Computed values

Formula	Symmetry	Functional	Remark	E<sub>form</sub> [eV atom⁻¹]
Au<sub>2</sub>InSb	R-3m, no. 166	DFT (LDA)	doubtful: it includes the strain energy of another functional's geometry	-0.1
AlGaAgRu	F-43m, no. 216	MACE-MPA-0 (machine-learned potential)	-	-0.2
GaAgPtPd	I4/mmm, no. 139	r2SCAN+SOC	-	-0.4
Al<sub>2</sub>Pt<sub>2</sub>LaIn	P-3m1, no. 164	SevenNet-l3i5 (machine-learned potential)	-	-0.9
NbAu2Zn3	P4/mmm	DFT (r2SCAN)	-	-0.2
FePTe	P2<sub>1</sub>/c, no. 14	MS0	-	-0.4
Zn<sub>5</sub>CaS<sub>4</sub>Se<sub>2</sub>	P3m1, no. 156	hybrid DFT (HSE06)	doubtful: it includes the strain energy of another functional's geometry	-1.0
NiCuTa	P6<sub>3</sub>/mmc, no. 194	SCAN+rVV10	-	-0.1